DFT results

r²SCAN+rVV10 run on Ge(110), with one H on each top Ge atom, after adsorbing 1.5 O per nm², 1.36 nm² cell (remark: from a provisional projection) finished: back-bond strength as mean ICOHP before modification, Ge–Ge bonds that stay intact at surface Ge bonding to 1 added O = -5.32 eV, post-modification mean ICOHP of surviving Ge-Ge back bonds at surface Ge bonded to 1 added O = -5.33 eV